First-principles data

FeMnF6 (P-3), transition: Curie by HSE06 fit to orders => θCW (HSE06, fit to magnetic configurations) -197 K